Simulation summary

When AgTe2 (C2/c) is calculated with GGA-PBEsol, the enthalpy of formation is 0.0 eV per atom.